Formula & System & Functional & Remark & Result \\
\hline
a-InGaZnO$_4$ surface at a coverage of 6.9 OH/nm² & band of the Ga-O stretch of OH bonded to Ga (mixed with the bend of OH bonded to two Zn; the lower in wavenumber of 2 such; 2 modes per cell) at the reacting site before the step O-H* + MoO2Cl2 → O-MoO2Cl* + HCl, 1.2 nm² supercell & PBEsol & such values missed their lab check in r2SCAN+rVV10; one small patch, and a learned potential made the glass & intensity-weighted mean harmonic frequency 615 1/cm \\
hydroxylated α-cristobalite SiO$_2$(101) (single silanols, 4.9 OH/nm²) & band of the Zn-O stretch of OH bonded to Zn (mixed with the Zn-O stretch of O bonded to Si and Zn; one mode per cell) at the reacting site before the step Zn-O-H* + HfCl4 → Zn-O-HfCl3* + HCl (earlier: ZnMe2 binds at O-H and loses Me as CH4, then H2O replaces the grafted group's Me with OH, releasing CH4), 1.6 nm² supercell & PBEsol & such values missed their lab check in r2SCAN+rVV10; less sure, as it couples to atoms that were held & harmonic normal-mode frequency 651 1/cm \\
alpha-Al$_2$O$_3$ & C-on-Al substitution next to a C-on-Al substitution, charge -2, Ci symmetry, local vibrational mode: the 2nd highest of 5, shared by the defect's C and C & PBEsol at r²SCAN's lattice & its lab check passed, but had no case like this & mode frequency (harmonic) 1468 1/cm \\
β-Si3N4(0001) with 6.0 NH2 and 6.0 NH per nm² & band of the antisymmetric N-H stretch of NH2 bonded to Hf and Si (one mode per cell) at the reacting site after the step N-Hf(NH2)(NMe2)2* + NH3 → N-Hf(NH2)2(NMe2)* + HNMe2 (earlier: Hf(NMe2)4 binds at N-H and loses NMe2 as HNMe2, then NH3 replaces the grafted group's NMe2 with NH2, releasing HNMe2), 1.5 nm² cell & rev-vdW-DF2 & such values missed their lab check in r2SCAN+rVV10; the product may have lower forms & harmonic normal-mode frequency 3430 1/cm \\
hydroxylated ($\bar{1}$11) face of monoclinic-phase HfO$_2$ with singly coordinated OH at 2.3 nm⁻² and bridging OH at 2.3 nm⁻² & band of the rock of CH3 bonded to Si (mixed with the antisymmetric Si-C stretch of CH3 bonded to Si; the lower in wavenumber of 2 such; 2 modes per cell) at the reacting site after the step O-H* + SiMe3(NMe2) → O-SiMe3* + HNMe2, 1.3 nm² supercell & rev-vdW-DF2 & such values missed their lab check in r2SCAN+rVV10; the product may have lower forms & intensity-weighted mean harmonic frequency 733 1/cm \\
H-saturated Si(100)-2×1 (two H per dimer, one on each Si) & band of the C-C stretch of CH3 bonded to C (the lower in wavenumber of 2 such; 2 modes per cell) at the reacting site after the step Si-H* + Ir(acac)3 → Si-Ir(acac)2* + Hacac, 1.2 nm² supercell & rev-vdW-DF2 & the product may have lower forms & intensity-weighted mean harmonic frequency 940 1/cm \\
pristine Co(0001) & band of the bend of CH bonded to two C (the 3rd highest in wavenumber of 3 such; one mode per cell) at the reacting site after the step aniline → NHPh* + H* (aniline dissociates at a bond to H), 0.8 nm² supercell & rev-vdW-DF2 & such values missed their lab check in r2SCAN+rVV10; the product may have lower forms & harmonic normal-mode frequency 801 1/cm \\
Ir(111) + 1/4 ML O (fcc hollows, 2×2) & band of the bend of CH bonded to two C and Ru (mixed with the C-C stretch of CH bonded to two C and Ru; the highest in wavenumber of 7 such; 3 modes per cell) at the reacting site after the step RuCp2 → C10H9Ru* + H* (RuCp2 dissociates at a C-H bond of a ring), 1.0 nm² supercell & rev-vdW-DF2 & such values missed their lab check in r2SCAN+rVV10; the product may have lower forms & intensity-weighted mean harmonic frequency 1389 1/cm \\
bare Ru(0001) & band of the symmetric Ru-C stretch of CH3 bonded to three Ru (one mode per cell) at the reacting site after the step InMe3 → InMe2* + Me*, 1.0 nm² cell & PBEsol & such values missed their lab check in r2SCAN+rVV10; the product may have lower forms & harmonic normal-mode frequency 415 1/cm \\
Ge & substitutional S impurity next to a substitutional S impurity, at the measured lattice, charge +2, D3d symmetry, local vibrational mode: the 2nd highest of 2, 2-fold degenerate & HSE06 & - & harmonic wavenumber for a supercell of 64 lattice sites with single-k-point sampling 311 1/cm \\
pristine Rh(111) & band of the rock of CH3 bonded to two Rh (the higher in wavenumber of 2 such; one mode per cell) at the reacting site after the step AlMe3 → AlMe2* + Me*, 1.0 nm² supercell & r²SCAN+rVV10 & such values missed their lab check in r2SCAN+rVV10; the product may have lower forms & harmonic normal-mode frequency 796 1/cm; harmonic frequency with H replaced by D 586 1/cm \\
2H-WS$_2$ & C-on-S substitution next to a N-on-S substitution, 2H polytype, at the measured lattice, charge -1, C3v symmetry, local vibrational mode: the 2nd highest of 4, shared by the defect's C and N & r2SCAN & - & mode frequency (harmonic) 656 1/cm; harmonic vibrational frequency with the defect's ¹⁴N replaced by ¹⁵N 648 1/cm; ω$_{harm}$ (¹²C → ¹³C at the defect's C) 642 1/cm \\